Computed values

r2SCAN+rVV10 predicts that Cs1 Cu1 O3 Sn1 (Cmcm) has an enthalpy of formation of -1.41 eV atom⁻¹.
DFT (PBEsol) gives La3CTe (Pnma) an enthalpy of formation of -0.71 eV atom⁻¹.